Calculated properties

formula; symmetry; theory; mean atomic volume [Å³ per atom]
In2GaAs2Sb; P3m1; DFT (PBEsol); 28.4